crystal & case & functional & remark & result \\
\hline
H-free amorphous silicon oxycarbide with 9 at.% C (Si$_{42}$C$_{10}$O$_{64}$ model) & reaction Si-C + HCl → Si-Cl + H-C of one molecule with one Si-C bond, at one 1.88 Å Si–C bond selected for a low transition-state energy, attacked Si coordinated by 2 O and 2 C, leaving C by 4 Si at 87°, 109° and 139° to that bond & transition-state theory on r2SCAN+rVV10 & not checked against measurements; the glass is a bond-switching model; may be several orders of magnitude too high; rough, as the saddle's unstable mode wasn't resolved; no tunnelling or back reaction & log10 of the first-order rate constant in s⁻¹ at 25 °C for a molecule adjacent to the bond -18.4; log10 of the rate in s⁻¹, normalized per bond, at the equilibrium gas loading for 1 bar and 25 °C -18.7 \\
outward hopping of F at the Al termination of Al$_{3}$Ti(110) & fluorine overlayer of 5.7 atoms/nm² (4 per cell), most loosely bound atom migrating from its most stable interstitial site in the top 2.15 Å to its most stable adsorption site, others left adsorbed & RPBE + harmonic transition-state theory on rescaled rev-vdW-DF2 geometries and vibrations & not checked against measurements; a lower route may have been missed & rate constant at 200 °C expressed as log₁₀(k/s⁻¹) 0.3; rate constant at 300 °C expressed as log₁₀(k/s⁻¹) 2.4; rate constant at 400 °C expressed as log₁₀(k/s⁻¹) 4.0 \\
penetration of atomic oxygen into the silicon-terminated (011) surface of IrSi & cell axes with b < a < c, weakest-bound atom of 10.2 O/nm² adsorbed (8 per cell), the other adatoms kept on the surface, from the most stable surface site into the most stable site within the top 2.15 Å & RPBE + harmonic transition-state theory on rescaled rev-vdW-DF2 geometries and vibrations & not checked against measurements; the layer reconstructs the surface, and other reconstructions may be lower; a whole plane shifted sideways, so it may depend on the slab's size; the highest saddle may be that of a move along the surface; the saddle leads to a state with a displaced host atom & rate constant at 200 °C expressed as log₁₀(k/s⁻¹) -14.1; rate constant at 300 °C expressed as log₁₀(k/s⁻¹) -9.4; rate constant at 400 °C expressed as log₁₀(k/s⁻¹) -6.0 \\
O diffusion from a deeper to a shallower site at Al/Ru-terminated RuAl(110) & weakest-bound of 8 O adatoms per supercell (10.5 atoms/nm²), from its preferred site 2.15 to 4.3 Å below the surface to its preferred subsurface site in the top 2.15 Å, others still adsorbed & r2SCAN+rVV10 + harmonic transition-state theory on rescaled rev-vdW-DF2 geometries and vibrations & not checked against measurements; the slab may have a lower magnetic state & rate constant at 200 °C expressed as log₁₀(k/s⁻¹) 0.6; rate constant at 300 °C expressed as log₁₀(k/s⁻¹) 2.8; rate constant at 400 °C expressed as log₁₀(k/s⁻¹) 4.3 \\
a-SiOCN (11 at.% H, Si$_{40}$O$_{40}$N$_{18}$C$_{10}$H$_{14}$ supercell) & reaction Si-O + HCl → Si-Cl + H-O of one molecule with one Si-O bond, one typical site, d(Si–O) = 1.66 Å, ∠Si–O–Si = 120°, attacked Si coordination 2 O + 1 N + 1 C, leaving O coordination 2 Si & transition-state theory on r2SCAN+rVV10 & not checked against measurements; the glass is a bond-switching model; may be several orders of magnitude too high; the highest of 2 saddles; rough, as the saddle's unstable mode wasn't resolved; no tunnelling or back reaction & log10 of the first-order rate constant in s⁻¹ at 25 °C for a molecule adjacent to the bond -25.4; log10 of the rate in s⁻¹, normalized per bond, at the equilibrium gas loading for 1 bar and 25 °C -31.8 \\
N out-diffusion at the Ru(10-11) surface & weakest-bound of 7 N adatoms per supercell (10.6 atoms/nm²), from its preferred site 2.15 to 4.3 Å below the surface to its preferred subsurface site in the top 2.15 Å, others still adsorbed & BEEF-vdW + harmonic transition-state theory on rescaled rev-vdW-DF2 geometries and vibrations & not checked against measurements & rate constant at 200 °C expressed as log₁₀(k/s⁻¹) 5.8; rate constant at 300 °C expressed as log₁₀(k/s⁻¹) 7.1; rate constant at 400 °C expressed as log₁₀(k/s⁻¹) 7.9 \\
amorphous-phase ZrSiO$_{4}$ & reaction Zr-O + NH3 → Zr-NH2 + H-O of one molecule with one Zr-O bond, one representative bond, d(Zr–O) = 1.99 Å, forming ∠Zr–O–Zr = 107° and 119°, attacked Zr bound to 6 O, leaving O to 3 Zr & transition-state theory on r2SCAN+rVV10 & not checked against measurements; a learned potential made the glass; other bonds change too; the search is unsure in glasses with a metal; the attacked bond doesn't fully break; no tunnelling or back reaction & log10 of the first-order rate constant in s⁻¹ at 400 °C for a molecule adjacent to the bond 0.6; log10 of the rate in s⁻¹, normalized per bond, at the equilibrium gas loading for 1 bar and 400 °C -9.7; log10 of the first-order rate constant in s⁻¹ at 900 °C for a molecule adjacent to the bond 5.8; log10 of the rate in s⁻¹, normalized per bond, at the equilibrium gas loading for 1 bar and 900 °C -3.6 \\
penetration of atomic hydrogen into the aluminum-terminated (100) surface of NiAl & adsorbed hydrogen at 10.6 atoms/nm² (7 per cell), the least strongly bound atom entering from its preferred surface site to the preferred site 0–2.15 Å deep, co-adsorbates left on the surface, classical over-barrier hopping without tunneling & BEEF-vdW + harmonic transition-state theory on rescaled rev-vdW-DF2 geometries and vibrations & not checked against measurements & rate constant at 200 °C expressed as log₁₀(k/s⁻¹) 4.5; rate constant at 300 °C expressed as log₁₀(k/s⁻¹) 5.9; rate constant at 400 °C expressed as log₁₀(k/s⁻¹) 6.9 \\
outward hopping of O at the Si termination of ZrSi$_{2}$(021) & lattice axes ordered c < a < b, 1.6 O/nm², outward from the preferred site in the top 2.58 Å to the preferred surface site & r2SCAN+rVV10 + harmonic transition-state theory on rescaled rev-vdW-DF2 geometries and vibrations & not checked against measurements; a lower route may have been missed & rate constant at 200 °C expressed as log₁₀(k/s⁻¹) 2.8; rate constant at 300 °C expressed as log₁₀(k/s⁻¹) 4.5; rate constant at 400 °C expressed as log₁₀(k/s⁻¹) 5.8 \\
O diffusion from a deeper to a shallower site at Co/Si-terminated CoSi$_{2}$(110) & weakest-bound of 8 O adatoms per supercell (9.9 atoms/nm²), from its preferred site 2.15 to 4.3 Å below the surface to its preferred subsurface site in the top 2.15 Å, others still adsorbed & r2SCAN+rVV10 + harmonic transition-state theory on rescaled rev-vdW-DF2 geometries and vibrations & not checked against measurements & rate constant at 200 °C expressed as log₁₀(k/s⁻¹) 6.1; rate constant at 300 °C expressed as log₁₀(k/s⁻¹) 7.3; rate constant at 400 °C expressed as log₁₀(k/s⁻¹) 8.2 \\
inward Si diffusion at Nb(110) & Si at 1.6 atoms/nm², initial state the most stable surface site, final state the most stable site 2.15–4.3 Å beneath the surface & r2SCAN+rVV10 + harmonic transition-state theory on rescaled rev-vdW-DF2 geometries and vibrations & not checked against measurements; a lower route may have been missed; the saddle leads to a state with a displaced host atom & rate constant at 200 °C expressed as log₁₀(k/s⁻¹) -23.8; rate constant at 300 °C expressed as log₁₀(k/s⁻¹) -17.5; rate constant at 400 °C expressed as log₁₀(k/s⁻¹) -13.0 \\
H diffusion into the Si/Ti-terminated Ti$_{5}$Si$_{3}$(0001) surface & inward hop of the weakest-bound H (10.4 nm⁻², 5/cell) from the most stable site at depth ≤2.15 Å to the most stable site at depth 2.15–4.3 Å, other adatoms remaining on the surface, no tunneling & r2SCAN+rVV10 + harmonic transition-state theory on rescaled rev-vdW-DF2 geometries and vibrations & not checked against measurements; the slab may have a lower magnetic state & rate constant at 200 °C expressed as log₁₀(k/s⁻¹) 8.4; rate constant at 300 °C expressed as log₁₀(k/s⁻¹) 9.2; rate constant at 400 °C expressed as log₁₀(k/s⁻¹) 9.8 \\
F diffusion into the Al/Co-terminated CoAl(110) surface & the most weakly bound atom of an adsorbed layer of 10.3 F atoms/nm² (7 per cell), with the others left on the surface, from its most stable site on the surface to that 2.15 to 4.3 Å deep & BEEF-vdW + harmonic transition-state theory on rescaled rev-vdW-DF2 geometries and vibrations & not checked against measurements; magnetic, but relaxed without spin; metastable, as a structure with another adatom moved lies lower; the saddle leads to a state with another adatom moved & rate constant at 200 °C expressed as log₁₀(k/s⁻¹) -30.8; rate constant at 300 °C expressed as log₁₀(k/s⁻¹) -23.2; rate constant at 400 °C expressed as log₁₀(k/s⁻¹) -17.9 \\
F in-diffusion at the Al-terminated (110) surface of γ-TiAl & indices of the four-atom cell, the most weakly bound atom of an adsorbed layer of 10.2 F atoms/nm² (7 per cell), with the others left on the surface, from its most stable site on the surface to that up to 2.15 Å deep & RPBE + harmonic transition-state theory on rescaled rev-vdW-DF2 geometries and vibrations & not checked against measurements; a lower route may have been missed; rough, as the saddle is mainly a motion of other atoms & rate constant at 200 °C expressed as log₁₀(k/s⁻¹) -14.7; rate constant at 300 °C expressed as log₁₀(k/s⁻¹) -9.9; rate constant at 400 °C expressed as log₁₀(k/s⁻¹) -6.6 \\
O out-diffusion at the Ti(0001) surface & from the preferred subsurface site in the top 2.15 Å to the preferred adsorption site, at 1.9 O atoms per nm² & BEEF-vdW + harmonic transition-state theory on rescaled rev-vdW-DF2 geometries and vibrations & the same calculation in rev-vdW-DF2 missed its lab check; magnetic, but relaxed without spin & rate constant at 200 °C expressed as log₁₀(k/s⁻¹) 5.2; rate constant at 300 °C expressed as log₁₀(k/s⁻¹) 6.6; rate constant at 400 °C expressed as log₁₀(k/s⁻¹) 7.6 \\
amorphous-phase GeSe & reaction Ge-Se + H2 → Ge-H + H-Se of one molecule with one Ge-Se bond, one reaction site chosen for its low-lying saddle point, scissile bond 2.48 Å, target Ge with a first shell of 2 Se and 2 Ge, leaving Se shared by 2 Ge at an angle of 86° & transition-state theory on r2SCAN+rVV10 & not checked against measurements; a learned potential made the glass; may be several orders of magnitude too high; no tunnelling or back reaction & log10 of the first-order rate constant in s⁻¹ at 25 °C for a molecule adjacent to the bond -3.0; log10 of the rate in s⁻¹, normalized per bond, at the equilibrium gas loading for 1 bar and 25 °C -9.5 \\
outward hopping of N at the Si termination of NiSi$_{2}$(111) & nitrogen overlayer of 5.9 atoms/nm² (3 per cell), most loosely bound atom migrating from its most stable interstitial site in the top 2.58 Å to its most stable adsorption site, others left adsorbed & RPBE + harmonic transition-state theory on rescaled rev-vdW-DF2 geometries and vibrations & not checked against measurements; the layer reconstructs the surface, and other reconstructions may be lower; a whole plane shifted sideways, so it may depend on the slab's size; the saddle leads to a state with a displaced host atom & rate constant at 200 °C expressed as log₁₀(k/s⁻¹) 0.1; rate constant at 300 °C expressed as log₁₀(k/s⁻¹) 2.4; rate constant at 400 °C expressed as log₁₀(k/s⁻¹) 4.0 \\
outward diffusion of N at the Al-terminated Al3Ta(110) surface & 1.4 N atoms/nm², from its most stable site 2.15 to 5 Å deep to that up to 2.15 Å deep & BEEF-vdW + harmonic transition-state theory on rescaled rev-vdW-DF2 geometries and vibrations & not checked against measurements & rate constant at 200 °C expressed as log₁₀(k/s⁻¹) 2.1; rate constant at 300 °C expressed as log₁₀(k/s⁻¹) 4.0; rate constant at 400 °C expressed as log₁₀(k/s⁻¹) 5.3 \\
inward diffusion of O at the Si/Ti-terminated C54-TiSi2(131) surface & axes a < b < c, the most weakly bound atom of an adsorbed layer of 5.4 O atoms/nm² (4 per cell), with the others left on the surface, from its most stable site up to 2.15 Å deep to that 2.15 to 4.3 Å deep & RPBE + harmonic transition-state theory on rescaled rev-vdW-DF2 geometries and vibrations & not checked against measurements; metastable, as a structure with another adatom moved lies lower & rate constant at 200 °C expressed as log₁₀(k/s⁻¹) 2.9; rate constant at 300 °C expressed as log₁₀(k/s⁻¹) 4.6; rate constant at 400 °C expressed as log₁₀(k/s⁻¹) 5.8 \\
O diffusion from a deeper to a shallower site at Ni/Si-terminated NiSi(010) & in the b < a < c setting, O surface density 1.7 atoms/nm², from the most stable site in the top 2.15 Å to the most stable adsorbed site & rev-vdW-DF2 + harmonic transition-state theory & not checked against measurements; a whole plane shifted sideways, so it may depend on the slab's size; a lower route may have been missed; rough, as the saddle is mainly a motion of other atoms & rate constant at 200 °C expressed as log₁₀(k/s⁻¹) 6.5; rate constant at 300 °C expressed as log₁₀(k/s⁻¹) 7.7; rate constant at 400 °C expressed as log₁₀(k/s⁻¹) 8.5 \\
amorphous-phase Zr$_{2}$Al$_{2}$O$_{7}$ & reaction Zr-O + NH3 → Zr-NH2 + H-O of one molecule with one Zr-O bond, one representative bond of length 2.17 Å between the attacked Zr (bound to 8 O) and the departing O (bound to 1 Al and 2 Zr, at 97° and 112° to the bond) & transition-state theory on r2SCAN+rVV10 & not checked against measurements; a learned potential made the glass; other bonds change too; the search is unsure in glasses with a metal; includes the molecule's move from another atom, where it may react more easily; the attacked bond doesn't fully break; no tunnelling or back reaction & log10 of the first-order rate constant in s⁻¹ at 400 °C for a molecule adjacent to the bond -5.0; log10 of the first-order rate constant in s⁻¹ at 900 °C for a molecule adjacent to the bond 2.8 \\
C out-diffusion at the Mo(100) surface & from the preferred subsurface site in the top 2.15 Å to the preferred adsorption site, at 1.3 C atoms per nm² & BEEF-vdW + harmonic transition-state theory on rescaled rev-vdW-DF2 geometries and vibrations & the same calculation in rev-vdW-DF2 missed its lab check & rate constant at 200 °C expressed as log₁₀(k/s⁻¹) -9.2; rate constant at 300 °C expressed as log₁₀(k/s⁻¹) -5.3; rate constant at 400 °C expressed as log₁₀(k/s⁻¹) -2.5 \\
N diffusion in tetragonal WSi$_{2}$ from the subsurface toward the Si-terminated (112) facet & nitrogen overlayer of 4.8 atoms/nm² (4 per cell), most loosely bound atom migrating from its most stable interstitial site in the top 2.15 Å to its most stable adsorption site, others left adsorbed & r2SCAN+rVV10 + harmonic transition-state theory on rescaled rev-vdW-DF2 geometries and vibrations & not checked against measurements; the saddle leads to a state with a displaced host atom & rate constant at 200 °C expressed as log₁₀(k/s⁻¹) 10.0; rate constant at 300 °C expressed as log₁₀(k/s⁻¹) 10.5; rate constant at 400 °C expressed as log₁₀(k/s⁻¹) 10.9 \\
amorphous-phase Zn$_{2}$SiO$_{4}$ & reaction Zn-O + H2 → Zn-H + H-O of one molecule with one Zn-O bond, a single bond of length 3.4 Å selected for low TS energy, target Zn bound to 3 O, departing O bound to 1 Si plus 1 Zn at 107° and 120° from the bond & transition-state theory on r2SCAN+rVV10 & not checked against measurements; a learned potential made the glass; other bonds change too; may be several orders of magnitude too high; the search is unsure in glasses with a metal; reducing the cations instead may be far more favourable; the attacked bond doesn't fully break; no tunnelling or back reaction & log10 of the first-order rate constant in s⁻¹ at 25 °C for a molecule adjacent to the bond 11.0 \\